First-principles data

We ran EV93 on BaAg₂VTeS₂Se (P1) and found that its calculated band gap is 0.00 eV.
When As4SeS (P-3m1) is calculated with optPBE-vdW, the calculated band gap is 0.00 eV.